r2SCAN with a full core hole run on amorphous ternary oxide containing indium and gallium in a mole ratio of 2 to 1, mean spectrum of 8 random O atoms, non-defective cell, melt-quench realization 5, spectrum broadened by 1 eV, photon energies calibrated using the experimental ZnO peak (remark: such values missed their lab check; a learned potential made the glass) finished: leading-edge position of the O K-edge XAS at σ_abs = 0.25 Mb = 531.97 eV, O K-edge XAS centroid (528–548 eV) = 538.52 eV, 1st peak energy in O K-XANES (of 2 peaks) = 534.0 eV, O K-edge XAS peak position (peak 2 of 2) = 538.5 eV
DD-PBE0 on HSE06 geometries run on cubic Y2O3 in Ia-3, Cl on O's site, charge -1, spin 1, about C1 symmetry, nucleus: Y with 6 O at 2.23 to 2.37 Å, 3.53 Å from the atom with the most spin, mean of 2 alike finished: net unpaired spin inside the atomic Voronoi polyhedron = 0.141 electrons
HSE06-D3(BJ)//r2SCAN+rVV10 run on biaxially strained H-passivated Si(001)-2×1 (ε = −3.0%), neutral Al atom on Si's site, cell area 2.22 nm² (remark: r2SCAN+rVV10 missed its lab check; its electronic state is in doubt) finished: segregation energy from the ninth atomic layer to the top atomic layer, with that site's H gone to the gas as ½ H2 (negative if favourable) = -0.35 eV
r2SCAN on r2SCAN+rVV10 geometries run on fluorinated m-HfO2(-111) slab with 18.3 F atoms per nm² of surface, O atom (bonded to C) of intact adsorbed CoCp(CO)2, θ = 0.76 nm⁻² (remark: the surface is metastable, as it has a lower form; a bond of the surface opens) finished: net Bader charge of the oxygen atom in the ground state = -1.13 e, Bader charge on O in the core-hole state, including the charge of the hole = -0.66 e, gain in QTAIM electron population of the adsorbate due to the core hole (exaggerates the charge transfer) = 0.07
r2SCAN+rVV10 run on adsorbed Ir monomer on compressively strained Al(111) (1.5%, biaxial) finished: d_TS(ad–Al), shortest, lowest-barrier hop = 2.30 angstrom, transition-state height above the clean surface's topmost atom, for the lowest-barrier hop = 1.49 angstrom, adatom local spin magnetic moment, magnitude, by Hirshfeld analysis at the saddle of the minimum-barrier hop = 0.00 μB
ωB97M-V//r2SCAN+rVV10 run on otherwise adsorbate-free InAs(110) surface, reaction CH3* + H* → CH4(g) (recombinative desorption) at two top atoms that face each other across a trough (In-CH3 and As-H), 1.57 nm² supercell (remark: r2SCAN+rVV10 missed its lab check on barriers) finished: forward reaction barrier, E_a,fwd = 1.26 eV, reverse barrier from the adsorbed products = 2.26 eV
harmonic transition-state theory on rev-vdW-DF2 run on bond scission SiH3N(CH3)2* → SiH2N(CH3)2* + H* on Ru/Si-terminated CsCl-structure RuSi(110) bearing 6.2 coadsorbed CO per nm², supercell area of 0.97 nm² (remark: this method missed its lab check on clean surfaces' barriers; the surface itself rearranges; an adsorbed state may be short-lived; may be too fast, as any rise to the separated fragments isn't counted) finished: log10(k_1/s⁻¹), forward step, T = 200 °C = 7.1, log10(k_1/s⁻¹), forward step, T = 300 °C = 8.1, log10(k_1/s⁻¹), forward step, T = 400 °C = 8.9
r²SCAN run on diamond-cubic Ge, Bi-P pair (BiGe–PGe), spin magnetic moments of 0 and 1 μB in charge states +2 and +1, respectively (remark: one charge is never the lowest (negative U); the pair isn't bound at some charges; this method missed its lab check) finished: (+1/+2) defect level above the top of the valence band = 0.09 eV, (+1/+2) defect level below the bottom of the conduction band = 0.35 eV
r²SCAN run on In-Ga-Zn oxide (amorphous, 1:1:2 metal atomic ratio), Ga atom (bonded to 4 O; 3.93 Å from the defect) at interstitial H (charge -1; as H on metal; nearest metals Ga at 1.6 Å, In at 2.2 Å, Zn at 2.6 Å, Zn at 2.7 Å and Ga at 3.6 Å) (remark: such values missed their lab check; a learned potential made the glass; usually not the lowest form at this charge; includes a lasting rearrangement of the glass; the sign means little, as η is near 1) finished: quadrupole interaction constant C_Q of the ⁷¹Ga nucleus = 8.0 MHz, EFG asymmetry parameter η = 0.99
r2SCAN on HSE06 geometries run on bixbyite In2O3 in No. 206, vanadium at the In position, charge 0, spin 1, on the In site with 6 O at a mean 2.19 Å, about C2 symmetry, nucleus: In with 6 O at 2.12 to 2.25 Å, 3.82 Å from the atom with the most spin, mean of 2 alike (remark: rough, as it's sensitive to the k-mesh; the isotropic part lacks core polarization) finished: isotropic hyperfine coupling constant a_iso for ¹¹⁵In = 3.87 MHz, anisotropic ¹¹⁵In hyperfine interaction constant b (A∥ = a + 2b) = 0.35 MHz
r²SCAN run on Be-Hf co-doped wurtzite GaN with 16.7% Be and 16.7% Hf on the cation sites, cell and ions relaxed to zero stress, one Ga32Be8Hf8N48 SQS cell, single ferroelectric domain (remark: not checked against measurements) finished: elastic stiffness C11 = 302 GPa, elastic stiffness C12 = 131 GPa, elastic stiffness C13 = 119 GPa, elastic stiffness C33 = 283 GPa, elastic stiffness C44 = 89 GPa
LAK on r2SCAN geometries run on amorphous ternary oxide containing indium and zinc in a mole ratio of 5 to 1, In atom (bonded to 6 O at 2.10 to 2.29 Å) (the higher in coupling of 2 such), sample 6, generated by quenching, no defect introduced (remark: such values missed their lab check, which had only other elements; a learned potential made the glass; the sign means little, as η is near 1) finished: ¹¹⁵In quadrupolar coupling constant C_Q = -102 MHz
rev-vdW-DF2 run on atomic H adsorbed on Al-terminated Al3Ta(110) precovered with 2.9 I per nm², 1.4 nm² cell (remark: this method missed its lab check on clean surfaces) finished: formation energy w.r.t. H2 gas = -0.30 eV, adsorption energy relative to that on the clean surface (positive = destabilized) = -0.36 eV
optB86b-vdW on r2SCAN geometries run on trigonal W2C in No. 162, Cd interstitial (Cd_i) (remark: not checked against measurements) finished: heat of solution of Cd from bulk cadmium = 6.87 eV
ωB97M-V//r2SCAN+rVV10 run on SiMe2(NMe2)2 adsorbed on α-cristobalite SiO2(101) with 4.9 F per nm², non-dissociative adsorption, θ = 0.61 nm⁻² (remark: not checked against measurements) finished: ΔE_ads (negative means binding) = -0.67 eV
r2SCAN on HSE06 geometries run on ZrHfO4 in No. 7, La-H pair (La_Zr–H_i), polar orthorhombic phase, Hf and Zr in alternate (001) planes, charge +1, spin 1/2, about C1 symmetry, nucleus: O with 1 O at 2.07 Å, 2 Hf at 2.19 to 2.34 Å and 2 Zr at 2.22 to 2.26 Å, 2.07 Å from the atom with the most spin (remark: a lower, rearranged state exists) finished: electric quadrupole interaction constant eQV_zz/h of O-17 = -6.04 MHz, net unpaired spin inside the atomic Voronoi polyhedron = 0.387 electrons
LAK on r2SCAN geometries run on amorphous In-Ga-Zn oxide (In:Ga:Zn = 2:1:3), O atom (bonded to 2 In, 1 Ga and 1 Zn; 3.93 Å from the defect) at interstitial H (charge -1; as a hydroxyl; nearest metals Ga at 2.3 Å, In at 2.7 Å, Zn at 2.7 Å, In at 2.9 Å and In at 3.0 Å) (remark: such values missed their lab check; a learned potential made the glass; the structure isn't a minimum in HSE06; it may ionize in a larger cell; metals trap two of the electrons, and in HSE06 such forms are almost never as stable as charge +1) finished: ¹⁷O quadrupolar coupling constant C_Q = -1.98 MHz
r2SCAN+rVV10 run on fluorinated wurtzite ZnO(10-10) at an F density of 11.9 per square nanometre, etch step *ZnF2 + HCl(g) → *ZnF2-Cl + H (on 1 O), where Cl is shared with Zn (HCl splitting its H-Cl bond), cell area 1.34 nm² (remark: the surface is metastable, as it has a lower form) finished: bond length d_Zn–Cl in the product for the bond formed in the reaction = 2.30 angstrom
harmonic transition-state theory on r2SCAN+rVV10//rev-vdW-DF2 run on the reaction CHCHCCO* → CHCHC* + CO* on Rh(100) (remark: the same calculation in rev-vdW-DF2 missed its lab check on barriers) finished: log10(k_1/s⁻¹), forward step, T = 200 °C = 8.1, log10(k_1/s⁻¹), forward step, T = 300 °C = 9.0, log10(k_1/s⁻¹), forward step, T = 400 °C = 9.6, 300 °C reverse rate constant per site at unit coverages, log10(k/s⁻¹) = 2.3
transition-state theory with Eckart tunneling on PW6B95-D3(BJ)//ωB97X-D3(BJ) run on the gas-phase reaction MoCp2 + Si(OH)2(OSiH3)2 → MoH(OSi(OH)(OSiH3)2)Cp2, second reactant: a molecular model of a geminal silanol; surface modeled: silica (remark: not checked against measurements; needs a change of spin, so may be far slower; another path, which needs no crossing of spins, may set the rate) finished: log10 of the HPL rate coefficient (cm³ molecule⁻¹ s⁻¹) on the singlet PES at 100 °C = -19.3, log10 of the HPL rate coefficient (cm³ molecule⁻¹ s⁻¹) on the singlet PES at 200 °C = -18.9, log10 of the HPL rate coefficient (cm³ molecule⁻¹ s⁻¹) on the singlet PES at 300 °C = -18.7, log10 of the HPL rate coefficient (cm³ molecule⁻¹ s⁻¹) on the singlet PES at 400 °C = -18.5
r2SCAN+rVV10 with HSE06 band edges + a hydrogenic model with r2SCAN's band mass run on rocksalt PbSe, F at the Se position (FSe), dopant-favourable growth limit, (Δμ_F, Δμ_Se) = (-3.89, -1.33) eV with respect to the elements (remark: not checked against measurements) finished: formation energy (charge 0, Fermi level at VBM) = 1.04 eV
optB88-vdW//rev-vdW-DF2 run on SiH2I adsorbed at 4.0 N(CH3)2 nm⁻² precoverage on the Si-terminated tetragonal MoSi2(112) surface, supercell area of 1.24 nm² (remark: the same calculation in rev-vdW-DF2 missed its lab check on clean surfaces) finished: E_f [SiH4(g)/HI(g)/H2(g) reference] = -1.30 eV, adsorption energy relative to that on the clean surface (positive = destabilized) = 0.47 eV
rev-vdW-DF2 run on bare tetragonal SrTiO3(001), SrO-ended, ordered monolayer of the amine C10H6F17N (R-NH2 → RNH2*, R = 1H,1H,2H,2H-perfluorodecyl), coverage 2.2 molecules nm⁻², 2 per surface cell (remark: this kind of calculation missed its lab check) finished: SAM thickness (uncoated surface's top atom to molecules' top atom, H atoms excluded) = 10.1 angstrom
RPBE run on Zr diffusion along the coincidence interface of Cu(111) with Ru(0001), matched at 13:12 surface cells, rotated by 16.1°, Ru strained by -2.7% and -2.7% (remark: the same calculation in r2SCAN missed its lab check; an idealized interface) finished: energy of the segregated solute minus that at its most stable site in bulk Cu = -1.06 eV